Simulation summary

Task: estimate the GLLB-SC result for ordered Hg0.25Cd0.75S [P-43m, No. 215].
Answer: calculated E_g,dir − E_g (GLLB-SC) 0.00 eV

Task: estimate the GLLB-SC result for Sr5Bi3N [I4/mcm, No. 140].
Answer: calculated E_g,dir − E_g (GLLB-SC) 0.00 eV

Q: What does GLLB-SC give for Ag2HfTeO6 [R3]?
A: The calculated E_g,dir − E_g (GLLB-SC) is 0.05 eV.

Q: What does GLLB-SC give for Ag2Ga2SeS3 [C2, No. 5]?
A: The calculated E_g,dir − E_g (GLLB-SC) is 0.00 eV.

Q: What does GLLB-SC give for Pb2SnO4 [P42/mbc]?
A: The calculated E_g,dir − E_g (GLLB-SC) is 0.05 eV.

Task: estimate the GLLB-SC result for MoO2(NO3)2 [P2_1/c, No. 14].
Answer: calculated E_g,dir − E_g (GLLB-SC) 0.00 eV